Calculated properties

TiNbSe4 [C2/m] by hybrid DFT (HSE06) (remark: doubtful: it includes the strain energy of another functional's geometry) -> formation energy -0.83 eV per atom
PdCsBr3 [C2/c] by hybrid DFT (HSE06) (remark: doubtful: it includes the strain energy of another functional's geometry) -> formation energy -1.17 eV per atom
Ga2CuNi3Zr2 [P3m1] by DFT (PBEsol) -> formation energy -0.56 eV per atom
BiInAg [F-43m] by r2SCAN+SOC -> formation energy 0.05 eV per atom
ytterbium niobate (YbNbO4) [I4_1/amd] by MACE-MPA-0 (machine-learned potential) -> formation energy -2.66 eV per atom
HfSiGe5C7 [Cm] by DFT (r2SCAN) -> formation energy 0.19 eV per atom
GaSc2Y3Se6 [Cm] by hybrid DFT (HSE06) -> formation energy -1.66 eV per atom
ordered Ta0.375Nb0.625N [P3m1] by PET-OMat-S (machine-learned potential) -> formation energy -1.17 eV per atom
ordered In0.2Ga0.4Al0.4Sb [Cm] by PET-OMAD-S (machine-learned potential) -> formation energy -0.11 eV per atom
ordered Ba0.5Ca0.5Al2O4 [Pm] by WC (remark: doubtful: it includes the strain energy of another functional's geometry) -> formation energy -3.01 eV per atom
ordered Al0.5Ga1.5SSe2 [P1] by PET-MAD-S 1.6 (machine-learned potential) -> formation energy -0.83 eV per atom
La3Pt2NiZnSn2 [Amm2] by MACE-MPA-0 (machine-learned potential) -> formation energy -0.89 eV per atom
AgAuTiMg [F-43m] by DFT (LDA) (remark: doubtful: it includes the strain energy of another functional's geometry) -> formation energy -0.33 eV per atom
V4TiTaHf2Ge4 [Amm2] by MACE-MPA-0 (machine-learned potential) -> formation energy -0.53 eV per atom
RuMo2V3 [P4/mmm] by r2SCAN+SOC (remark: doubtful: it includes the strain energy of another functional's geometry) -> formation energy -0.24 eV per atom
AgCo2 [P-3m1] by DFT (LDA) (remark: doubtful: it includes the strain energy of another functional's geometry) -> formation energy 0.28 eV per atom
Zr4CoPd [P4/mcc] by hybrid DFT (HSE06) (remark: doubtful: it includes the strain energy of another functional's geometry) -> formation energy -0.29 eV per atom
Ti2ZrSe6 [C2/m], freestanding sheet, 1L by rev-vdW-DF2 (remark: doubtful: it includes the strain energy of another functional's geometry) -> formation energy -1.12 eV per atom
PtAs [P63/mmc] by DFT (r2SCAN) -> formation energy -0.27 eV per atom
Sn2IrRhBa [P4/nmm] by SevenNet-0 (machine-learned potential) -> formation energy -0.57 eV per atom
ZnNbSc2 [P4/mmm] by BLYP (remark: doubtful: it includes the strain energy of another functional's geometry) -> formation energy -0.13 eV per atom
ZrCu2STe2 [C2/m] by MACE-MPA-0 (machine-learned potential) -> formation energy -0.66 eV per atom
Mo8V3 [C2/m] by BEEF-vdW (remark: doubtful: it includes the strain energy of another functional's geometry) -> formation energy -0.10 eV per atom
AgAuCu4Ga2Te8 [Imm2] by DFT (r2SCAN) -> formation energy -0.19 eV per atom